Computed values

Q: What does r2SCAN+rVV10 give for (cyclopentadienyl)tris(dimethylamido)hafnium adsorbed on a full inhibitor layer of methanesulfonic acid (bound by MeSO3H + OH* → CH3SO3* + H2O; 4.2 per nm²) on a-HfO2 (6.7 OH/nm²) (1.19 nm² periodic slab model) (remark: one patch of a glass that a learned potential made)?
A: The nearest-neighbour distance from the molecule's H to inhibitor O is 2.36 Å, the Hf height of the precursor above the pristine layer's top heavy atom is 2.4 Å and the adsorbate net charge from Bader analysis is 0.02 e.

Q: What does RPBE on r2SCAN geometries give for the recoil ejection of Si from the surface of Si(111), with one H on each top Si atom (kick along the outward normal to the Si atom, which has 4 Si-Si bonds to the surface and lies 2.26 Å below the highest atom, 1.15 nm² cell at 0 K) (remark: the same calculation in r2SCAN missed its lab check on differences between elements' cohesive energies)?
A: The neutral Si removal energy at frozen geometry is 8.40 eV.

Task: estimate the RPBE ΔSCF on r2SCAN+rVV10 geometries result for a C atom (bonded to 3 H and C; the highest in binding energy of 3 such) of gaseous di-sec-butylamine (HNsBu2) (free molecule).
Answer: C 1s ionization potential (IP, relative to vacuum, aligned to one experimental line) 290.48 eV and C 1s binding energy shift relative to C bonded to 4 H in gas-phase CH4 -0.36 eV

Task: estimate the ωB97M-V without VV10//ωB97X-D3(BJ) result for gaseous SBr2 (name: sulfur dibromide).
Answer: μ_tot 0.05 D

Task: estimate the LC-ωPBE-D3(BJ)/SMD//B3LYP-D4 with no outer waters result for the displacement of H2O from [Sc(H2O)7]³⁺ by NH2OH to form [Sc(NH2OH)(H2O)6]³⁺ in aqueous solution (ligand, in any protonation state: hydroxylamine) (remark: the same calculation in ωB97M-V/SMD missed its lab check; the method's mean absolute error on like measurements is 8.8 log units).
Answer: log10 of the stability constant at 25 °C 5.0

Task: estimate the scalar-relativistic r2SCAN result for the isolated neutral C–Hg diatomic system (best candidate found for the electronic ground state).
Answer: HOMO energy at 0.5 Å -5.06 eV, HOMO energy at 0.6 Å -5.55 eV, HOMO energy at 0.7 Å -5.23 eV, HOMO energy at 0.8 Å -5.17 eV, HOMO energy at 0.9 Å -5.19 eV and HOMO energy at 1 Å -5.27 eV

Task: estimate the B2GP-PLYP-D3(BJ)//ωB97X-D3(BJ) result for the gas-phase ion-pair formation e⁻ + SiHMe → SiH⁺ + CH3⁻ + e⁻ (remark: not checked against measurements).
Answer: thermochemical onset at 0 K 10.95 eV

Q: What does r2SCAN with semicore states give for an O atom (bonded to 3 In and 1 Ga at 1.87 to 2.20 Å) in non-crystalline InGaZnO4 formed by cooling at 270 kelvin per picosecond (non-defective cell, melt-quench realization 4) (remark: such values missed their lab check; a learned potential made the glass)?
A: The ¹⁷O quadrupole coupling constant (C_Q) is -1.64 MHz.

Task: estimate the r2SCAN-D4//ωB97X-D3(BJ) result for the gas-phase dissociative electron attachment e⁻ + 1-C4H8 → allyl + CH3⁻ (parent molecule: 1-butene, allyl: allyl radical) (remark: not checked against measurements).
Answer: thermochemical onset at 0 K 2.86 eV

Task: estimate the r²SCAN result for SrAu3In3 [Pmmn] (r2SCAN-optimized geometry with lattice parameters a < b < c).
Answer: average carrier speed at the Fermi level 8.35 ×10⁵ m/s

Q: What does ωB97M-V on a saddle from the learned potential OrbMol-v2 give for the vapor-phase ligand metathesis of HfF4 with Al(C2H5)3 giving Hf(C2H5)F3 and Al(C2H5)2F (remark: not checked against measurements; DFT didn't confirm this saddle)?
A: The transition-state energy without ZPE or thermal corrections vs. the free reactants (singlet route, step 1 of 2) is -97.3 kJ/mol.

Task: estimate the r²SCAN result for vacancy-mediated migration of aluminum in diniobium nitride [P-31m] (substitutional on the Nb site, paired with V_Nb) (remark: this method missed its lab check).
Answer: activation energy for diffusion with a frozen-in vacancy concentration 2.96 eV